DFT results

Q: What does DFT (LDA) give for a (100) slab of PtCoSr2O6 (with a thickness of about 8 Å)?
A: The magnetic moment per atom is 0.3 μ_B/atom.